Computed values

[GGA-PBEsol] SrMg2PtGe (I4mm): C33 = 104.5 GPa, C44 = 26.24 GPa, polycrystalline Poisson's ratio ν (Hill average) = 0.308, isotropic aggregate VP = 4.004 km s⁻¹, shear sound speed (polycrystalline) = 2.107 km s⁻¹, Debye temperature from elastic constants = 249.9 K
[MEAM (force field)] TiPd8 (I4/mmm): bulk modulus B = 189 GPa
[GGA-PBEsol] Sn5Se6 (010) (No. 12), t_film = 6.1 Å: nearest-neighbor distance averaged over all atoms = 2.776 angstrom, film thickness t from the outermost nuclear positions = 3.945 angstrom, minimum interatomic distance = 2.688 angstrom
[GGA-PBEsol] In3Ga2P2Sb3 (C2), neutral P-on-Sb antisite (site 1 of 2), 30-atom cell, from the pure elements: formation energy E_f = -0.18 eV
[r²SCAN] Ti2V2W3 (R-3m), (10-11) surface, 11.2 Å film: nearest-neighbor distance averaged over all atoms = 2.617 angstrom, film thickness t from the outermost nuclear positions = 10.53 angstrom, minimum interatomic distance = 2.580 angstrom
[HSE] ZrIrCoZn (110) (No. 216), t_film = 4.3 Å (remark: doubtful: it includes the strain energy of another functional's geometry): surface energy = 2.09 J/m2
[r2SCAN+rVV10] TaW6 (10-10) (No. 148), t_film = 10.3 Å (remark: doubtful: it includes the strain energy of another functional's geometry): surface energy = 4.01 J/m2
[HSE] α-cristobalite GeO2, neutral O interstitial (O_i), 24-site supercell, μ_O at the O-rich limit: formation energy E_f = 1.91 eV
[GGA-PBEsol] TaMnTe2, neutral Te-on-Mn antisite (TeMn) in a sheet, 32-atom simulation cell: near-Fermi-level density of states (DOS, window half-width ≈ 0.4 eV) = 0.646 states/eV per atom, spin polarization ratio near the Fermi energy = 7.06 %, net spin magnetization integrated over the cell = 3.16 μB, maximum site-projected spin moment = 0.930 μB
[HISS] ordered CdS0.4Se0.4Te0.2 (010) (No. 8), t_film = 6.4 Å: ionization potential (IP) = 6.47 eV
[GGA-PBEsol] PuAl3 (Pm-3m), neutral Al vacancy, 32-atom cell, Pu-rich: formation energy E_f = 1.69 eV
[r²SCAN] RbScTl2Cl6 (No. 146), substitutional Ni impurity at the Tl site (NiTl) (site 1 of 2), 1-in-6 replacement: net spin magnetization integrated over the cell = 1 μB, maximum site-projected spin moment = 0.976 μB